According to DFT-r2SCAN, monoclinic Au5O(BO3) in C2/c, monoclinic has a formation energy of -0.53 eV atom⁻¹.
According to DFT-r2SCAN, rhombohedral CoAl3O6 in R3, rhombohedral has a formation energy of -2.79 eV atom⁻¹.
At the DFT-r2SCAN level, monoclinic Ca3Hf2Ge in Pm, monoclinic shows a formation energy of -0.29 eV atom⁻¹.
At the r2SCAN+rVV10 level, Ca4HfSi4O14·5H2O in P1 shows a formation energy of -2.44 eV atom⁻¹.